compound, symmetry, case, functional, result
FrK2Au3Sb2, R-3m, -, hybrid DFT (HSE06), calculated bandgap energy 1.31 eV
PaNpVO6, P-31c, 237Np Mössbauer spectroscopy, DFT (r2SCAN), Np isomer shift δ (vs. NpAl2) -5 mm/s
Zr4VZn3, P4/mmm, -, DFT (r2SCAN), E_f -0.25 eV atom⁻¹
Sc6MgAg5, Immm, -, DFT (r2SCAN), unscreened free-electron (Drude) plasma energy 3.80 eV; smallest principal value of unscreened ħω_p 3.67 eV; energy of the lowest plasmon mode 11.00 eV; −ε1/ε2 at 633 nm 0.17; solar absorptance αs (opaque) 43 %; fraction of daylight transmitted by a 10-nm-thick film 43 %